{"formula": "Ta11Ru", "sg": "Immm, #71", "xc": "r2SCAN", "computed band gap [eV]": 0.00}
{"formula": "(100) Ru4Ir5 surface", "sg": "I4/mmm, #139", "case": "film 8.1 angstroms in thickness", "xc": "HSE06", "computed band gap [eV]": 0.00}